Within rev-vdW-DF2//r2SCAN+rVV10, the reaction [C8H17S]* + MoCl5 → Cl* + [C8H17S]MoCl4* at a full inhibitor layer of 1-octanethiol (bound by OctSH → C8H17S* + ½ H2; 5.9 per nm²) on pristine Mo(110) (1.54 nm² cell) (remark: not checked against measurements; its electronic state is in doubt) is found to have a ΔE_rxn (separated reactants → adsorbed products) of -0.83 eV.